DFT results

| formula | case | method | surface formation energy [J/m2] |
|---|---|---|---|
| B2 SeTh (110) | 20.4 Å thick film | PET-MAD-S 1.6 (machine-learned potential) | 0.79 |